compound, space group, system, theory, remark, result, measured
copper(I) dicyanamide (CuC₂N₃), "Cmcm, #63", -, MACE-MPA-0+D3(BJ) (machine-learned potential), -, E_f 0.3 eV atom⁻¹, -
BaMg₅Pt₂ intermetallic, "Immm, #71", "(010) slab, 12.2 Å thick layer", v2-sregTM, -, electron work function 3.2 eV, -
HfTaSSe₃, "P3m1, #156", "neutral Hf vacancy, 24-site supercell, all Δμ = 0 relative to the elemental phases", LDA, doubtful: it includes the strain energy of another functional's geometry, formation energy 6.8 eV, -
RhPt₂Al₃ intermetallic, -, "(110) surface slab, about 8 Å thick, with ruthenium in place of the outermost aluminum", HSE06, doubtful, electron work function 4.7 eV, -
ordered In₀.₄Ga₀.₄Al₀.₂Sb, "I4̄m2, #119", "(100) slab, 4.4 Å thick layer", HSE12s, -, theoretical min. direct gap 1.414 eV, -
palmierite-type strontium orthovanadate, -, "Pb on the Sr site (10-fold site), 1-in-6 replacement", WC, -, theoretical maximum gap around the Fermi energy 3.644 eV; theoretical gap between the highest occupied and lowest unoccupied levels 3.644 eV, "undoped Sr3V2O8 (rhombohedral, R-3m): optical gap = 3.85 eV (fundamental absorption boundary, optical absorption)"
HfFe₄Pd intermetallic, "F4̄3m, #216", "neutral Hf-on-Fe antisite, 24-site supercell, all Δμ = 0 relative to the elemental phases", MACE-MPA-0 (machine-learned potential), -, formation energy 0.8 eV, -
ilmenite-type ZnGeO3, R-3, "Cu substituting for Ge, 1 in 8", r2SCAN, -, M_tot per cell 1 Bohr magnetons; maximum site-projected spin moment 0.600 Bohr magnetons, -
ZrPd6In, P4/mmm, -, HSE12, -, theoretical energy band gap 0.0 eV, -
ordered ScIn₂Te₂.₅S₁.₅, "Pm, #6", -, rev-vdW-DF2, -, E_f -0.7 eV atom⁻¹, -
ordered In₀.₅Ga₀.₅Al₂NP₂, "Cm, #8", -, r2SCAN, -, m_h* (harmonic average over directions) 0.535 m₀; Voigt–Reuss–Hill shear modulus 59.29 GPa; VRH Young's modulus 150.1 GPa; enthalpy of mixing ΔH_mix from the Imm2 end members InAl₂NP₂ and GaAl₂NP₂ 0.783 meV/atom; Poisson's ratio ν_H in the Hill approximation 0.265; Vickers hardness H_V from an empirical formula 8.954 GPa, -
MgCu3Zn9, P-1, "neutral Zn vacancy (12-fold site), 26-atom cell", r2SCAN, -, density of states within about 0.4 eV of the Fermi energy 0.226 states/eV per atom, -
ε-indium monoselenide, -, "Sn on the Se site (site 1 of 2), 1-in-16 replacement", vdW-DF-C09, "doubtful: the moment doesn't fit the electron count, so bands are partly filled on this k-mesh", M_tot per cell 1.705 Bohr magnetons; maximum site-projected spin moment 0.602 Bohr magnetons, -
magnesium cadmium zinc selenide (MgCdZnSe₃), "P6₃mc, #186", "(101̄0) slab, 10.8 Å thick layer", HSE06, -, mean NN distance 2.502 Å; film thickness t from the outermost nuclear positions 9.092 Å; minimum interatomic distance 2.346 Å, -
MnAl₆ intermetallic, "Cmcm, #63", -, LDA, -, density of states within about 0.4 eV of the Fermi energy 0.334 states/eV per atom, -
Ba₂SrB₂O₆, "C2/m, #12", "neutral interstitial Cu, 33-atom supercell", r2SCAN+rVV10, -, M_tot per cell 1 Bohr magnetons; maximum site-projected spin moment 0.046 Bohr magnetons, -
copper zinc tin sulfide (Cu₂ZnSnS₄), "I4̄, #82", -, r2SCAN, -, a-axis lattice constant 5.416 Å; unit cell dimension c 10.82 Å, "a = 5.428, c = 10.864 Å (kesterite, powder, stoichiometric, quenched from 750 C, neutron diffraction)"
MgAgCu₂ intermetallic, "I4/mmm, #139", -, r2SCAN, -, atomic volume 14 Å3/atom, -
palladium gold antimonide (Pd₃AuSb₈), "R3̄, #148", "(0001) slab, 11.3 Å thick layer", optB88-vdW, doubtful: it includes the strain energy of another functional's geometry, E_surf 1.0 J m-2, -
SnGe2Si3N8, R-3m, "P substituting for N (next to 1 Ge and 3 Si), 1 in 16", GAM, doubtful: it includes the strain energy of another functional's geometry, substitution energy 2.0 eV, -
TaAu₅ intermetallic, "P6̄2m, #189", "(101̄0) slab, 4.3 Å thick layer", HSE06, -, density of states within about 0.2 eV of the Fermi energy 0.642 states/eV per atom, -
Ba₂HgO₂Br₂, "C2/m, #12", "(010) slab, 4.2 Å thick layer", HISS+SOC, -, theoretical energy band gap 5.4 eV, -
scandium niobate (ScNbO₄), "C2/c, #15", "(010) slab, 10.5 Å thick layer", GAM, "doubtful: the cells may differ in a second way, such as a distortion that only some of them made, so their differences needn't come from the stated change", electron affinity χ 3.0 eV, -
MnSn2SbO8, Cmmm, "neutral Sn vacancy, 24-atom cell", HSEsol, -, M_tot per cell 4 Bohr magnetons; maximum site-projected spin moment 3.049 Bohr magnetons, -
Zr6AlAs2, -, "(10-10) film, about 13 Å thick (on the ordered crystal's own axes)", r2SCAN, -, density of states within about 0.2 eV of the Fermi energy 0.924 states/eV per atom, -
zero-dimensional perovskite tetracesium lead hexabromide, -, "Ga on the Pb site, 1-in-4 replacement", PBEsol, -, substitution energy 1.3 eV, -
MnHfAs2, P-3m1, "neutral Hf vacancy, 32-atom cell, from the pure elements", MACE-MPA-0 (machine-learned potential), -, formation energy 2.0 eV, -
RuAsTe, P21/c, "(001) surface, 14.7 Å film", r2SCAN, -, electron work function 4.6 eV, -
ordered Rb₀.₅K₀.₅Br₀.₅I₀.₅, "P4/mmm, #123", "neutral Rb vacancy, 32-atom supercell", PBEsol, -, average outward relaxation of the first-neighbor shell around the defect 0.075 Å; largest displacement of a host atom 0.146 Å, -
Sc₆SiTe₅, "C2/m, #12", "(010) slab, 12.2 Å thick layer", PBEsol, -, density of states within about 0.2 eV of the Fermi energy 0.681 states/eV per atom, -
ordered Cd₀.₅Zn₀.₅Se₀.₅Te₀.₅, "Cc, #9", "(010) slab, 12.9 Å thick layer", HISS, -, theoretical min. direct gap 2.566 eV, -
W₂RuAl₅ intermetallic, "P4/mmm, #123", -, PBEsol, -, density of states within about 0.4 eV of the Fermi energy 0.589 states/eV per atom, -